DFT results

| Compound | Symmetry | Case | Theory | Remark | Result |
|---|---|---|---|---|---|
| HfTi2Al2(100) surface | #127 | t_film = 3.7 Å | r2SCAN+SOC | - | density of states N(E) averaged over approximately EF ± 0.2 eV 1.238 states/eV per atom |
| Ti2NbGe2 | P4/mbm | - | DFT (PBEsol) | - | density of states N(E) averaged over approximately EF ± 0.2 eV 0.490 states/eV per atom; Voigt–Reuss–Hill shear modulus 98.39 GPa; Young's modulus E in the Hill approximation 244.8 GPa; c11 306.7 GPa; c12 114.5 GPa; c13 97.12 GPa |
| Ti2TaNbC3 | #160 | - | SG4 | - | density of states N(E) averaged over approximately EF ± 0.2 eV 0.565 states/eV per atom |
| ZrNiAl-type GdPdAl(10-10) surface | - | t_film = 18.5 Å | HSE06 hybrid DFT | - | density of states N(E) averaged over approximately EF ± 0.2 eV 0.513 states/eV per atom; near-EF spin polarization 18.45 %; largest on-site spin moment 7.203 μ_B |
| In4SbSe3 | #139 | - | r2SCAN+D3(BJ) | - | density of states N(E) averaged over approximately EF ± 0.2 eV 0.345 states/eV per atom |
| Sc2CoSi2(100) surface | #127 | t_film = 15.2 Å | HSE06 hybrid DFT | - | density of states N(E) averaged over approximately EF ± 0.2 eV 0.498 states/eV per atom |
| VMoSi(10-10) surface | #189 | t_film = 17.2 Å | DFT (PBEsol) | - | density of states N(E) averaged over approximately EF ± 0.2 eV 0.674 states/eV per atom |
| ZrCoSi3(100) surface | #65 | t_film = 7.6 Å | MGGAC | - | density of states N(E) averaged over approximately EF ± 0.2 eV 0.617 states/eV per atom |
| LaYNi4Sn2 | #187 | - | r2SCAN meta-GGA | - | density of states N(E) averaged over approximately EF ± 0.2 eV 0.675 states/eV per atom |
| HfZrTi2As2 | I4mm | (100) surface, 3.7 Å film | HSE06 hybrid DFT | - | density of states N(E) averaged over approximately EF ± 0.2 eV 0.921 states/eV per atom |
| Zr2Ti2C3 | C2/m | (001) surface, 10.5 Å film | HSEsol | - | density of states N(E) averaged over approximately EF ± 0.2 eV 0.536 states/eV per atom |
| SrNi2In2 | C2/m | (001) surface, 9.6 Å film | HISS | doubtful | density of states N(E) averaged over approximately EF ± 0.2 eV 0.584 states/eV per atom |
| NbMo3S8 | #8 | two-dimensional (2D) nanosheet, 2-layer | mBEEF | - | density of states N(E) averaged over approximately EF ± 0.2 eV 0.284 states/eV per atom |
| LaIrRhSb2 | P4/nmm | (100) surface, 4.6 Å film | HSE06 hybrid DFT | - | density of states N(E) averaged over approximately EF ± 0.2 eV 0.243 states/eV per atom |
| Ti6Bi2N(0001) surface | #164 | t_film = 4.8 Å | HISS | - | density of states N(E) averaged over approximately EF ± 0.2 eV 0.602 states/eV per atom |
| Ti5In2Sn | I4/mmm | (100) surface, 10.3 Å film | HISS | - | density of states N(E) averaged over approximately EF ± 0.2 eV 0.642 states/eV per atom |
| CuAl5 | Pmmm | (110) surface, 9.0 Å film | DFT (PBEsol) | doubtful | density of states N(E) averaged over approximately EF ± 0.2 eV 0.460 states/eV per atom |
| ZrCd3(111) surface | #221 | t_film = 15.0 Å | TM | - | density of states N(E) averaged over approximately EF ± 0.2 eV 0.806 states/eV per atom |
| Ti4RuAlN2 | P-6m2 | (11-20) surface, 7.3 Å film | HSE06 hybrid DFT | - | density of states N(E) averaged over approximately EF ± 0.2 eV 0.437 states/eV per atom |
| CaCu2GaGe(010) surface | #44 | t_film = 12.2 Å | HSE06 hybrid DFT | - | density of states N(E) averaged over approximately EF ± 0.2 eV 0.380 states/eV per atom |
| Sc3NiAl3Si2 | - | film, in (10-10) orientation,, around 11 Å in thickness, indices relative to the ordered structure's axes, outermost Sc exchanged for Mg | DFT-LDA | - | density of states N(E) averaged over approximately EF ± 0.2 eV 0.469 states/eV per atom |
| Ga3Al2N2As3 | #160 | - | DFT-LDA | - | density of states N(E) averaged over approximately EF ± 0.2 eV 0.086 states/eV per atom |
| In2AuCoSb2(11-20) surface | #166 | t_film = 4.4 Å | r2SCAN meta-GGA | - | density of states N(E) averaged over approximately EF ± 0.2 eV 0.507 states/eV per atom |
| PdCuZnAl | - | film, in (110) orientation,, thickness ≈ 11 Å | HSEsol | - | density of states N(E) averaged over approximately EF ± 0.2 eV 0.269 states/eV per atom |
| Zr3Al2(100) surface | #136 | t_film = 15.2 Å | r2SCAN meta-GGA | - | density of states N(E) averaged over approximately EF ± 0.2 eV 1.085 states/eV per atom |
| La3Zn2(101) surface | #139 | t_film = 7.3 Å | DFT (PBEsol) | doubtful: this method may have relaxed the cell to another structure than the given one | density of states N(E) averaged over approximately EF ± 0.2 eV 1.331 states/eV per atom |
| TaWN2 | #156 | - | HSE06 hybrid DFT | - | density of states N(E) averaged over approximately EF ± 0.2 eV 0.449 states/eV per atom |
| CaZn2Si2(100) surface | #139 | t_film = 4.2 Å | vdW-DF3-opt2 | doubtful | density of states N(E) averaged over approximately EF ± 0.2 eV 0.421 states/eV per atom |
| ordered Ta0.5Nb0.5N(10-10) surface | #189 | t_film = 5.9 Å | HSE06 hybrid DFT | doubtful | density of states N(E) averaged over approximately EF ± 0.2 eV 0.436 states/eV per atom |
| RuPtO4(010) surface | #14 | t_film = 6.7 Å | TM | - | density of states N(E) averaged over approximately EF ± 0.2 eV 0.796 states/eV per atom |
| Hf4CoAg | #123 | - | DFT (PBEsol) | - | density of states N(E) averaged over approximately EF ± 0.2 eV 0.608 states/eV per atom; near-EF spin polarization -11.56 %; Voigt–Reuss–Hill shear modulus 60.31 GPa; Young's modulus E in the Hill approximation 157.3 GPa; c11 228.3 GPa; c12 80.44 GPa |
| Y3Al | Pm-3m | (111) surface, 5.4 Å film | DFT (PBEsol) | doubtful | density of states N(E) averaged over approximately EF ± 0.2 eV 1.836 states/eV per atom |